First-principles data

compound & space group & case & functional & remark & surface energy σ [J/m^2] \\
\hline
ordered Bi$_{2}$Se$_{2.5}$S$_{0.5}$ (301) & #11 & - & r²SCAN+rVV10 & - & 0.32 \\
Tb$_{2}$O$_{7}$Se$_{2}$ (100) & #138 & alternate slab termination & r²SCAN & may be polar & 1.81 \\
Zn2BeO3 & Cmc21 & (310) surface & r²SCAN & - & 1.22 \\
Al$_{4}$La$_{2}$Sr$_{6}$O$_{15}$ (001) & #9 & - & r²SCAN & - & 1.14 \\
AlBe$_{2}$CuS$_{4}$ (102) & #82 & - & r²SCAN & - & 0.68 \\
WGd$_{6}$O$_{12}$ (21$\bar{3}$1) & #148 & - & r²SCAN & - & 0.95 \\
InMg$_{2}$AgSe$_{4}$ (31$\bar{3}$) & #8 & - & r²SCAN+rVV10 & - & 0.54 \\
MgCd2As2 & P42/nmc & (111) surface & r²SCAN+rVV10 & - & 0.70 \\
Mo$_{2}$Si (312) & #140 & - & r²SCAN & - & 2.56 \\
BeLa$_{2}$SiO$_{6}$ (210) & #225 & - & r²SCAN & - & 0.91 \\
Ti$_{5}$SiSb$_{2}$ (001) & #140 & - & r²SCAN & - & 1.60 \\
Zn$_{2}$Rb$_{2}$Sb$_{2}$I (107) & #139 & - & r²SCAN & - & 0.29 \\